DFT results

MgSiO$_3$ glass, reaction Mg-O + NH3 → Mg-NH2 + H-O of one molecule with one Mg-O bond, one reaction site selected for a low transition state, bond length 1.91 Å, 5 O on the attacked Mg, 1 Si and 2 Mg on the leaving O, angles to that bond at O of 88° and 170° by PBE0-D3(BJ) on r2SCAN+rVV10 geometries (remark: a learned potential made the glass) -> calculated HOMO–LUMO gap at Γ of the initial molecule-free cell 6.18 eV, calculated Γ-point electronic gap of the cell in the initial state (molecule in place, not yet reacted) 6.36 eV
Zr$_2$Al$_2$O$_7$ glass, reaction Zr-O + NH3 → Zr-NH2 + H-O of one molecule with one Zr-O bond, one reaction site selected for a low transition state, bond length 2.17 Å, 7 O on the attacked Zr, 1 Al and 2 Zr on the leaving O, angles to that bond at O of 99° and 138° by PBE0-D3(BJ) on r2SCAN+rVV10 geometries (remark: a learned potential made the glass) -> calculated HOMO–LUMO gap at Γ of the initial molecule-free cell 5.81 eV, calculated Γ-point electronic gap of the cell in the initial state (molecule in place, not yet reacted) 5.83 eV
porous low-k organosilicate glass (SiCOH) with two methyl groups per three Si atoms (simulated as Si$_{27}$C$_{18}$O$_{45}$H$_{54}$), reaction Si-CH3 + H2S → Si-SH + CH4 of one molecule with one Si-CH3 bond, scission of one 1.84 Å bond chosen for its low-energy product, with 3 O and 1 C around the attacked silicon and 3 H and 1 Si around the leaving carbon, whose other bonds lie 109°, 111° and 113° from it by PBE0-D3(BJ) on r2SCAN+rVV10 geometries (remark: the glass is a bond-switching model) -> calculated HOMO–LUMO gap at Γ of the initial molecule-free cell 7.77 eV, calculated Γ-point electronic gap of the cell in the initial state (molecule in place, not yet reacted) 6.60 eV, calculated E$_g$ (Γ point, TS) 5.69 eV, calculated E$_g$ (supercell, Γ, product state) 6.72 eV
amorphous SiOCN containing 11 atomic percent hydrogen (modeled as Si$_{40}$O$_{40}$N$_{18}$C$_{10}$H$_{14}$), reaction Si-C + HCl → Si-Cl + H-C of one molecule with one Si-C bond, 1.88 Å bond taken as typical, attacked Si (2 O, 1 N, 1 C), leaving C (4 Si, at 105°, 111° and 122° to the bond) by PBE0-D3(BJ) on r2SCAN+rVV10 geometries (remark: the glass is a bond-switching model) -> calculated HOMO–LUMO gap at Γ of the initial molecule-free cell 6.67 eV, calculated Γ-point electronic gap of the cell in the initial state (molecule in place, not yet reacted) 6.73 eV, calculated E$_g$ (supercell, Γ, product state) 6.55 eV
Al$_3$O$_3$N glass, reaction Al-N + H2 → Al-H + H-N of one molecule with one Al-N bond, attack at Al with 1 O and 3 N nearest neighbors, breaking a typical 1.89 Å bond to N, which has 4 Al neighbors and bond angles of 82°, 88° and 114° with that bond by PBE0-D3(BJ) on r2SCAN+rVV10 geometries (remark: a learned potential made the glass; the attacked bond doesn't fully break) -> calculated E$_g$ (Γ point, TS) 5.36 eV, calculated E$_g$ (supercell, Γ, product state) 5.36 eV
amorphous AlN, reaction Al-N + CH3OH → Al-OCH3 + H-N of one molecule with one Al-N bond, at one 1.92 Å bond picked as typical, with the attacked Al bonded to 4 N, and the leaving N to 4 Al at angles of 102°, 106° and 124° to the bond by PBE0-D3(BJ) on r2SCAN+rVV10 geometries (remark: a learned potential made the glass) -> calculated HOMO–LUMO gap at Γ of the initial molecule-free cell 4.45 eV
InGaZnO$_4$ glass, reaction In-O + NH3 → In-NH2 + H-O of one molecule with one In-O bond, one representative bond of length 2.19 Å between the attacked In (bound to 6 O) and the departing O (bound to 4 In, at 108°, 112° and 139° to the bond) by PBE0-D3(BJ) on r2SCAN+rVV10 geometries (remark: a learned potential made the glass) -> calculated HOMO–LUMO gap at Γ of the initial molecule-free cell 3.42 eV, calculated Γ-point electronic gap of the cell in the initial state (molecule in place, not yet reacted) 3.33 eV
GeSe glass, reaction Ge-Se + H2O → Ge-OH + H-Se of one molecule with one Ge-Se bond, for a single 2.43 Å bond selected for its low transition-state energy, attacked Ge coordinated by 2 Se and 2 Ge, leaving Se by 2 Ge, Ge–Se–Ge angle 94° by PBE0-D3(BJ) on r2SCAN+rVV10 geometries (remark: a learned potential made the glass) -> calculated HOMO–LUMO gap at Γ of the initial molecule-free cell 1.99 eV, calculated Γ-point electronic gap of the cell in the initial state (molecule in place, not yet reacted) 1.94 eV, calculated E$_g$ (supercell, Γ, product state) 1.91 eV